DFT results

When the Σ5 (210)[001] symmetric tilt grain boundary in bcc Ta is calculated with r2SCAN meta-GGA (remark: may include another fault beside the boundary; may depend on the cell's size), the nearest-neighbour Ta–Ta spacing (minimum) is 2.63 Å.